Task: estimate the DFT-PBEsol result for Ba2 Ga1 Nb1 O6 (#225).
Answer: calculated direct band gap 3.401 eV

Q: What does DFT-HSE06 give for wurtzite ZnS (P63mc)?
A: The calculated direct band gap is 3.349 eV and the relative energy E_rel (reference: P3m1 structure) is 0.96 meV atom⁻¹.
Measurements on it find a band gap of 3.91 eV (2H, 2 K, gap at Gamma).